DFT results

NaAsS$_2$ (space group P2$_1$/c, #14) (at a temperature of 300 K) was studied in DFT-r2SCAN, where its cubic anharmonic force as a percentage of the harmonic force at classical thermal displacements equals 20, its percentage share of four-phonon interactions in the scattering of heat-conducting phonons equals 11 and its percentage contribution of tunneling to thermal conductivity equals 9. Sn$_3$Mg$_2$O$_8$ (space group C2/m, #12) (at a temperature of 300 K) was studied in DFT-r2SCAN, where its median group velocity of heat-carrying phonons along the direction of lowest thermal conductivity equals 2.7 km s⁻¹ and its median τ of heat-carrying phonons along the direction of lowest κ equals 49 ps. Within HSE06 + spin-orbit coupling, hole transport in SnBeAg$_2$Se$_4$ (space group I$\bar{4}$2m, #121) is found to have a thermoelectric power at 600 K and a carrier density of 1e+18 cm⁻³ of 610 μV/K, a thermoelectric power at 600 K and a carrier density of 1e+19 cm⁻³ of 422 μV/K, a thermoelectric power at 600 K and a carrier density of 1e+20 cm⁻³ of 250 μV/K and a thermoelectric power at 600 K and a carrier density of 1e+21 cm⁻³ of 114 μV/K. Within HSE06 + spin-orbit coupling, conduction electrons in AsSe$_2$ (space group C2/m, #12) is found to have a thermoelectric power at 900 K and a carrier density of 1e+18 cm⁻³ of -550 μV/K, a thermoelectric power at 900 K and a carrier density of 1e+19 cm⁻³ of -376 μV/K, a thermoelectric power at 900 K and a carrier density of 1e+20 cm⁻³ of -199 μV/K and a thermoelectric power at 900 K and a carrier density of 1e+21 cm⁻³ of -90 μV/K. Within DFT-r2SCAN, Al$_2$Ga$_2$GeO$_8$ (space group C2/m, #12) is found to have a specific isochoric heat capacity c$_v$ at T = 298 K of 0.561 kJ/(kg K). Within DFT-r2SCAN, Ga$_8$SbAs$_7$ (space group F$\bar{4}$3m, #216) (at a temperature of 300 K) is found to have a wavenumber below which vibrational modes carry 50% of the heat current of 51 cm^-1 and a wavenumber below which vibrational modes carry 90% of the heat current of 113 cm^-1. Ta$_4$K$_2$O$_{11}$ (space group R$\bar{3}$c, #167) was studied in DFT-r2SCAN, where its maximum phonon wavenumber equals 900 cm^-1, its average phonon frequency equals 357 cm^-1, its Debye temperature from the first moment of the phonon density of states equals 685 K, its largest phonon DOS gap equals 47 cm^-1, its zero-point energy (ZPE) equals 66.4 meV/atom and its specific isochoric heat capacity c$_v$ at T = 298 K equals 0.331 kJ/(kg K). Within r²SCAN+U, Co$_4$SrO$_8$ (space group C2/m, #12) (at a temperature of 600 K) is found to have a cubic anharmonic force as a percentage of the harmonic force at classical thermal displacements of 19, a percentage share of four-phonon interactions in the scattering of heat-conducting phonons of 9 and a percentage contribution of tunneling to thermal conductivity of 6. Conduction electrons in Sn$_2$CdMgAs$_4$ (space group I$\bar{4}$, #82) was studied in r²SCAN + spin-orbit coupling (remark: The undoped crystal's own electrons and holes change the coefficient by 10 μV/K or more up to 10¹⁸ per cm³ at 900 K, and the second set's often at heavier doping and lower temperature too. Those values hang on the gap, and on giving electrons and holes the same relaxation time. r2SCAN usually makes a gap too narrow. HSE06 gives these bands a gap of 0.80 eV), where its (S²σ/τ)_max at T = 900 K subject to abs(S) ≥ 100 μV/K equals 4.6 ×10¹⁰ W/(m K² s). AlGaTeS (space group P3m1, #156) was studied in r²SCAN and r²SCAN+rVV10, where its maximum Pockels coefficient r$_{max}$ equals 2.56 pm/V, its max. electro-optic FOM (n³r) equals 47.8 pm/V and its max. EO figure of merit n³r/ε$_r$ (ε$_r$ parallel to the field) equals 4.92 pm/V. gordonite (MgAl$_2$(PO$_4$)$_2$(OH)$_2$·8H$_2$O) was studied in DFT-r2SCAN, where its highest infrared-active longitudinal optical mode frequency equals 3750 cm^-1. Tl$_2$CO$_3$ (space group C2/m, #12) was studied in r²SCAN+rVV10 and r²SCAN, where its averaged LO-phonon energy E$_{LO}$ equals 32 meV.